Calculated properties

crystal; symmetry; theory; result
Sc2CuAl3; #166; HSE06; density of states within about 0.2 eV of the Fermi level 0.531 states/eV per atom
LaSbAs; #187; AM05; formation energy -0.74 eV/atom